LiAuSb (F-43m): theory against experiment

Lattice constant a. Calculations give 6.37 Å with DFT-r2SCAN and 6.261 Å with DFT (LDA). Experiment gives 6.328 Å (ordered ternary Zintl phase, fcc).